Simulation summary

MoN in P6₃/mmc, no. 194 / PBEsol / lowest zone-centre optic mode frequency (negative when imaginary) 115.3 cm⁻¹
cubic CsPbBr3 in Pm-3m / PBE+D3 / lowest zone-centre optic mode frequency (negative when imaginary) 33.06 cm⁻¹
Sc₃GaN₄ in P4/mmm, no. 123, at the lattice parameters of Sc₃InN₄ / r2SCAN / lowest zone-centre optic mode frequency (negative when imaginary) -141.6 cm⁻¹
BaSrZr₂O₆ in Amm2, no. 38 / SevenNet-l3i5 (machine-learned potential) / lowest zone-centre optic mode frequency (negative when imaginary) -35.88 cm⁻¹
marcasite FeS2 in Pnnm, +1% biaxial strain in the (001) plane / PET-OMAD-S (machine-learned potential) / lowest zone-centre optic mode frequency (negative when imaginary) 201.7 cm⁻¹
PbMgS₂ in R3m, no. 160 / PET-MAD-S 1.6 (machine-learned potential) / lowest zone-centre optic mode frequency (negative when imaginary) -28.14 cm⁻¹
Ge3Si in R3m / PET-OMAD-S (machine-learned potential) / lowest zone-centre optic mode frequency (negative when imaginary) 64.09 cm⁻¹
MgZrRuIn in P4mm, no. 99 / PBEsol / lowest zone-centre optic mode frequency (negative when imaginary) 103.1 cm⁻¹
InGa2Al3P6 in Pm / PET-OMat-S+D3(BJ) (machine-learned potential) / lowest zone-centre optic mode frequency (negative when imaginary) 59.04 cm⁻¹
GeSi₃ in Pmn2₁, no. 31, (001) biaxial strain, ε = -1.5% / PBEsol / lowest zone-centre optic mode frequency (negative when imaginary) 92.68 cm⁻¹
HfBiCl, two-dimensional (2D) nanosheet / PET-OMat-S (machine-learned potential) / lowest zone-centre optic mode frequency (negative when imaginary) 36.93 cm⁻¹
2H-PbI₂ in P-3m1, no. 164 / rev-vdW-DF2 / lowest zone-centre optic mode frequency (negative when imaginary) 59.95 cm⁻¹